DFT results

VCdI4 (C2/m) by r²SCAN+D3(BJ) -> lowest zone-center optical phonon frequency (negative if imaginary) 52.27 1/cm